Calculated properties

a free-standing (101) film of 8 cation layers cut from polar orthorhombic (Pca21) HfO2, polar axis c, with 1 HF taken up on each face per 36 Å² cell / r²SCAN+rVV10 (remark: not checked against measurements; includes the effect of the field from its faces' net charge; the bare film is only metastable; it may have no barrier to the lower form; only metastable) / energy change from the bare film (per HF taken up, negative if favorable) -3.100 eV
a free-standing (011) film of 6 cation layers cut from polar orthorhombic (Pca21) ZrO2, polar axis c, 1×2 cell, with 1 × (O²⁻ added on the positive face and O²⁻ taken off on the negative face) per 76 Å² cell / HSE06 on r²SCAN+rVV10 geometries (remark: not checked against measurements; the bare film is only metastable) / energy change from the bare film (per pair of charges put on the faces, negative if favorable) -1.862 eV / change in ionisation energy from the bare film (from the bulk band edge, mean of both faces) -0.30 eV